When Bi2Pb2S5 (P-3m1) is calculated with r2SCAN+rVV10, the computed band gap is 0.00 eV.
When Hf3FeRh2 (P4/mmm) (+1.2% biaxial strain in the (001) plane) is calculated with DFT (r2SCAN), the strain normal to the (001) plane is -1.751 %.